First-principles data

compound; symmetry; case; functional; result
CoFe3Pa2; #63; wavelength: 633, thickness: 10; r2SCAN; "mean absorption of a small sphere in water from 400 to 700 nm 8.7 μm² per μm³; mean absorption of a small sphere in water from 700 to 1350 nm 2.9 μm² per μm³; mean ε2 of the transitions between bands from 800 to 2500 nm 59.4"
Cu2ZnGeTe3S; Cm; -; r2SCAN+rVV10; mean absorption of a small sphere in water from 400 to 700 nm 7.2 μm² per μm³
Ni2Ir2Pt; C2/m; wavelength: 633, thickness: 10; r2SCAN; "mean absorption of a small sphere in water from 400 to 700 nm 8.4 μm² per μm³; mean absorption of a small sphere in water from 700 to 1350 nm 1.7 μm² per μm³; mean ε2 of the transitions between bands from 800 to 2500 nm 115.9"
Bi4SeS2; R-3m; -; r2SCAN+rVV10; mean absorption of a small sphere in water from 400 to 700 nm 7.5 μm² per μm³
niobium monoarsenide; #109; -; r2SCAN; mean absorption of a small sphere in water from 400 to 700 nm 10.7 μm² per μm³
Ba4RuSi; #129; wavelength: 633, thickness: 10; r2SCAN; "mean absorption of a small sphere in water from 400 to 700 nm 35.2 μm² per μm³; mean absorption of a small sphere in water from 700 to 1350 nm 10.0 μm² per μm³; mean ε2 of the transitions between bands from 800 to 2500 nm 24.4"
S2Zr9; #14; wavelength: 633, thickness: 10; PBEsol; "mean absorption of a small sphere in water from 400 to 700 nm 13.0 μm² per μm³; mean absorption of a small sphere in water from 700 to 1350 nm 4.0 μm² per μm³; mean ε2 of the transitions between bands from 800 to 2500 nm 57.1"
PtAuTe4; P-3m1; wavelength: 633, thickness: 10; r2SCAN+D4; "mean absorption of a small sphere in water from 400 to 700 nm 16.8 μm² per μm³; mean absorption of a small sphere in water from 700 to 1350 nm 2.4 μm² per μm³; mean ε2 of the transitions between bands from 800 to 2500 nm 75.8"
N7Ta3Ti3; #146; wavelength: 633, thickness: 10; PBEsol; "mean absorption of a small sphere in water from 400 to 700 nm 31.0 μm² per μm³; mean absorption of a small sphere in water from 700 to 1350 nm 3.1 μm² per μm³; mean ε2 of the transitions between bands from 800 to 2500 nm 68.0"